First-principles data

Calculations on wurtzite AlN with Mg and Zr substituting for 12.5% and 12.5% of all cations, respectively, and confined to every second (0001) plane (Al₃₆Mg₆Zr₆N₄₈ supercell, zero stress, monodomain) with LDA (remark: the same calculation in r2SCAN+rVV10 missed its lab check) yield a piezoelectric constant d33 of 11.2 pm/V, a piezoelectric constant d31 of -4.5 pm/V, a piezoelectric constant d15 of -4.6 pm/V and a piezoelectric constant d33,f of a clamped film (along c) of 7.19 pm/V.

With unimolecular rate theory on r2SCAN-D4//PBE0-D3(BJ), we obtain for gaseous CH3N(CH3)CCH (10 Pa diluted in 100 Pa N₂) (remark: the same calculation in ωB97M-V missed its lab check on main-group rates; faster routes may be missing) a log10 of an upper bound on the total one-step unimolecular decomposition rate in s⁻¹ (100 °C) of -13.4, a log10 of an upper bound on the total one-step unimolecular decomposition rate in s⁻¹ (200 °C) of -6.7, a log10 of an upper bound on the total one-step unimolecular decomposition rate in s⁻¹ (300 °C) of -2.6, a log10 of an upper bound on the total one-step unimolecular decomposition rate in s⁻¹ (400 °C) of 0.0 and a temperature at which an upper bound on the total one-step unimolecular decomposition rate reaches 0.01 s⁻¹ of 320 °C.